DFT results

- o-HfO2 [Pca21], complex of nitrogen replacing oxygen and lanthanum replacing hafnium (N_O–La_Hf), lowest-energy structure taken separately for each charge: DD-r²SCAN (remark: not checked against measurements) ΔV_rel (q = +1, E_F = E_V) 15.5 Å3, relaxation volume (charge state +1, electron reservoir at the CBM) 17.3 Å3
- cubic Sc2O3 [Ia-3], complex of a missing scandium atom and nitrogen replacing oxygen (v_Sc–N_O), lowest-energy structure taken separately for each charge: r²SCAN (remark: not checked against measurements) ΔV_rel (q = +4, E_F = E_V) 11.3 Å3, relaxation volume (charge state +4, electron reservoir at the CBM) 16.5 Å3, minimum dE_f/dε over defect orientations for biaxial tensile strain in the (001) plane, q = +4, E_F at the VBM -180 meV/%, (dE_f/dε_∥)_max over orientations, (001) biaxial strain, tension positive, q = +4, E_F = E_VBM -105 meV/%, dE_f/dε for uniaxial stress ∥ [110] (ε > 0 in tension, q = +4, E_F = E_VBM, min. over orientations) -129 meV/%, formation energy change per unit tensile strain under [110] uniaxial stress, highest value over orientations, q = +4, E_F at the valence band maximum -7 meV/%